Calculated properties

Within hybrid DFT (HSE06), monoclinic BaNaP3O6N3H3 (C2/m, monoclinic) is found to have an electronic dielectric constant of 2.65, a RI of 1.63, a birefringence δ of 0.034, a sub-gap reflectivity R of 0.057 and an electronic polarizability of 16.9 Å³ per formula unit.
monoclinic CaVP2O8 (C2/m, monoclinic) was studied in r²SCAN+U and HSE06, where its electronic dielectric constant equals 3.38, its RI equals 1.84, its birefringence δ equals 0.156, its sub-gap reflectivity R equals 0.087, its electronic polarizability equals 15.1 Å³ per formula unit and its highest longitudinal-optic (LO) polar mode frequency equals 1221 cm-1.
Within DFT (r2SCAN), melilite-type Be2LiNa2F7 is found to have an electronic dielectric constant of 1.78, an ionic dielectric constant ε_ion of 4.62, a RI of 1.33, a birefringence δ of 0.003, a sub-gap reflectivity R of 0.021 and an electronic polarizability of 6.70 Å³ per formula unit.
monoclinic NiZn2SeO6 (C2/c, monoclinic) was studied in hybrid DFT (HSE06), where its electronic dielectric constant equals 3.99, its RI equals 2.00, its birefringence δ equals 0.083, its sub-gap reflectivity R equals 0.111 and its electronic polarizability equals 12.5 Å³ per formula unit.
Within hybrid DFT (HSE06), SrCaN4 (C2) is found to have an electronic dielectric constant of 7.53, a RI of 2.74, a birefringence δ of 0.668, a sub-gap reflectivity R of 0.217 and an electronic polarizability of 13.9 Å³ per formula unit.
X2-lutetium monosilicate was studied in hybrid DFT (HSE06), where its electronic dielectric constant equals 3.20, its RI equals 1.79, its birefringence δ equals 0.020, its sub-gap reflectivity R equals 0.080 and its electronic polarizability equals 10.4 Å³ per formula unit. In the lab, Lu2SiO5 (C2/c) shows a refractive index of 1.82.
hexagonal ZnS (zinc monosulfide) (P63mc, hexagonal) was studied in DFT (r2SCAN), where its electronic dielectric constant equals 5.43, its ionic dielectric constant ε_ion equals 3.09, its RI equals 2.33, its birefringence δ equals 0.002, its sub-gap reflectivity R equals 0.159 and its electronic polarizability equals 5.57 Å³ per formula unit. Experimentally, ZnS (cubic, F-43m) has an electronic permittivity of 5.13. Experimentally, ZnS (sphalerite, F-43m) has a refractive index of 2.37 (at 589 nm, mineral). Experimentally, ZnS (wurtzite, P63mc) has a size of the birefringence of 0.004 (single crystal, at 1400 nm).
cubic Sc2MnO4 (Fd-3m, cubic) was studied in hybrid DFT (HSE06), where its electronic dielectric constant equals 3.83, its RI equals 1.96, its birefringence δ equals 0.000, its sub-gap reflectivity R equals 0.105 and its electronic polarizability equals 10.0 Å³ per formula unit.
WMo2S6 (P3m1) was studied in hybrid DFT (HSE06), where its electronic dielectric constant equals 10.5, its RI equals 3.24, its birefringence δ equals 1.482, its sub-gap reflectivity R equals 0.279 and its electronic polarizability equals 30.4 Å³ per formula unit.
Within hybrid DFT (HSE06), Ca2CuO3 (Immm) is found to have an electronic dielectric constant of 4.16, a RI of 2.04, a birefringence δ of 0.300, a sub-gap reflectivity R of 0.117 and an electronic polarizability of 9.12 Å³ per formula unit.
Within PBEsol+U, monoclinic Eu2GeSe4 (P21, monoclinic) is found to have an electronic dielectric constant of 7.07, an ionic dielectric constant ε_ion of 6.14, a RI of 2.66, a birefringence δ of 0.055, a sub-gap reflectivity R of 0.206 and an electronic polarizability of 30.5 Å³ per formula unit.
orthorhombic RhBa4SbO8 (Cmmm, orthorhombic) was studied in DFT (r2SCAN), where its electronic dielectric constant equals 4.64, its ionic dielectric constant ε_ion equals 10.1, its RI equals 2.15, its birefringence δ equals 0.027, its sub-gap reflectivity R equals 0.134 and its electronic polarizability equals 28.9 Å³ per formula unit.
orthorhombic AgB3O5 (Pna21, orthorhombic) was studied in DFT (r2SCAN), where its electronic dielectric constant equals 3.27, its ionic dielectric constant ε_ion equals 4.20, its RI equals 1.81, its birefringence δ equals 0.062, its sub-gap reflectivity R equals 0.083 and its electronic polarizability equals 8.58 Å³ per formula unit.
Within hybrid DFT (HSE06), trigonal AuAgF6 (P312, trigonal) is found to have an electronic dielectric constant of 6.22, a RI of 2.49, a birefringence δ of 0.395, a sub-gap reflectivity R of 0.183 and an electronic polarizability of 17.8 Å³ per formula unit.
monoclinic Al14Mg3O24 (Cm, monoclinic) was studied in DFT (r2SCAN), where its electronic dielectric constant equals 2.93, its ionic dielectric constant ε_ion equals 5.40, its RI equals 1.71, its birefringence δ equals 0.010, its sub-gap reflectivity R equals 0.069 and its electronic polarizability equals 36.0 Å³ per formula unit.
Within hybrid DFT (HSE06), K2Co(CO3)2·4H2O (P21/c) is found to have an electronic dielectric constant of 2.34, a RI of 1.53, a birefringence δ of 0.069, a sub-gap reflectivity R of 0.044 and an electronic polarizability of 16.8 Å³ per formula unit.
orthorhombic Rb2SbF5 (rubidium pentafluoroantimonate(III)) (Cmcm, orthorhombic) was studied in DFT (r2SCAN), where its electronic dielectric constant equals 2.32, its ionic dielectric constant ε_ion equals 4.57, its RI equals 1.52, its birefringence δ equals 0.052, its sub-gap reflectivity R equals 0.043 and its electronic polarizability equals 10.9 Å³ per formula unit.
hexagonal GaLuO3 (P63cm, hexagonal) was studied in DFT (r2SCAN), where its electronic dielectric constant equals 3.97, its ionic dielectric constant ε_ion equals 8.16, its RI equals 1.99, its birefringence δ equals 0.006, its sub-gap reflectivity R equals 0.110 and its electronic polarizability equals 7.00 Å³ per formula unit.
MgMnSiO4 (Pnma) was studied in hybrid DFT (HSE06), where its electronic dielectric constant equals 2.95, its RI equals 1.72, its birefringence δ equals 0.006, its sub-gap reflectivity R equals 0.070 and its electronic polarizability equals 7.28 Å³ per formula unit.
Within r²SCAN and HSE06, cubic Co3S4 (cobalt(II,III) sulfide) (Fd-3m, cubic) is found to have an electronic dielectric constant of 11.5, an ionic dielectric constant ε_ion of 1.17, a RI of 3.39, a birefringence δ of 0.000, a sub-gap reflectivity R of 0.296 and an electronic polarizability of 19.6 Å³ per formula unit.
RbSn2Br5 (I4/mcm) was studied in r²SCAN and r²SCAN+rVV10 (remark: has imaginary modes), where its electronic dielectric constant equals 4.65, its RI equals 2.16, its birefringence δ equals 0.296, its sub-gap reflectivity R equals 0.134, its electronic polarizability equals 33.4 Å³ per formula unit and its highest longitudinal-optic (LO) polar mode frequency equals 188 cm-1.
Within hybrid DFT (HSE06), orthorhombic InZnYSe3 (Cmcm, orthorhombic) is found to have an electronic dielectric constant of 7.48, a RI of 2.74, a birefringence δ of 0.095, a sub-gap reflectivity R of 0.216 and an electronic polarizability of 25.6 Å³ per formula unit.
rhombohedral LaSb5O12 (R-3m, rhombohedral) was studied in DFT (r2SCAN), where its electronic dielectric constant equals 4.09, its ionic dielectric constant ε_ion equals 8.03, its RI equals 2.02, its birefringence δ equals 0.029, its sub-gap reflectivity R equals 0.114 and its electronic polarizability equals 30.9 Å³ per formula unit.
Within hybrid DFT (HSE06), trigonal chromic sulfide is found to have an electronic dielectric constant of 9.55, a RI of 3.09, a birefringence δ of 0.082, a sub-gap reflectivity R of 0.261 and an electronic polarizability of 15.3 Å³ per formula unit.
Within DFT (r2SCAN), monoclinic AgGeF5 (C2/c, monoclinic) (remark: has imaginary modes) is found to have an electronic dielectric constant of 2.32, a RI of 1.52, a birefringence δ of 0.017, a sub-gap reflectivity R of 0.043, an electronic polarizability of 7.21 Å³ per formula unit and a highest longitudinal-optic (LO) polar mode frequency of 726 cm-1.
orthorhombic BiCa3P (Pnma, orthorhombic) was studied in r²SCAN and r²SCAN+rVV10, where its electronic dielectric constant equals 8.62, its ionic dielectric constant ε_ion equals 11.2, its RI equals 2.94, its birefringence δ equals 0.075, its sub-gap reflectivity R equals 0.242 and its electronic polarizability equals 26.5 Å³ per formula unit.
Within hybrid DFT (HSE06), hexagonal SiO2 (silicon(IV) oxide) (P6322, hexagonal) is found to have an electronic dielectric constant of 2.06, a RI of 1.44, a birefringence δ of 0.004, a sub-gap reflectivity R of 0.032 and an electronic polarizability of 2.93 Å³ per formula unit. Measurements on SiO2 (amorphous) find an electronic permittivity of 2.15 (high-frequency dielectric constant) and a refractive index of 1.46 (infrared). Measurements on SiO2 (phase not stated) find a size of the birefringence of 0.009.
tetragonal CuCaO2 (P4/mmm, tetragonal) was studied in PBEsol+U, where its electronic dielectric constant equals 8.63, its ionic dielectric constant ε_ion equals 9.43, its RI equals 2.94, its birefringence δ equals 1.252, its sub-gap reflectivity R equals 0.242 and its electronic polarizability equals 7.94 Å³ per formula unit.
Within r²SCAN+U and HSE06, Ca2ZnFeSi4O12 (C2) is found to have an electronic dielectric constant of 2.97, an ionic dielectric constant ε_ion of 6.26, a RI of 1.72, a birefringence δ of 0.032, a sub-gap reflectivity R of 0.071 and an electronic polarizability of 21.2 Å³ per formula unit.
trigonal Al2CaC2 (P-3m1, trigonal) was studied in DFT (r2SCAN), where its electronic dielectric constant equals 7.99, its ionic dielectric constant ε_ion equals 9.63, its RI equals 2.83, its birefringence δ equals 0.149, its sub-gap reflectivity R equals 0.228 and its electronic polarizability equals 10.8 Å³ per formula unit.
rhombohedral In2ScFeO6 (R3, rhombohedral) was studied in r²SCAN+U and HSE06, where its electronic dielectric constant equals 4.45, its ionic dielectric constant ε_ion equals 11.9, its RI equals 2.11, its birefringence δ equals 0.071, its sub-gap reflectivity R equals 0.127 and its electronic polarizability equals 15.1 Å³ per formula unit.
Within DFT (r2SCAN), cubic Sr3BaO4 (Pm-3m, cubic) is found to have an electronic dielectric constant of 3.62, an ionic dielectric constant ε_ion of 26.9, a RI of 1.90, a birefringence δ of 0.000, a sub-gap reflectivity R of 0.097 and an electronic polarizability of 16.3 Å³ per formula unit.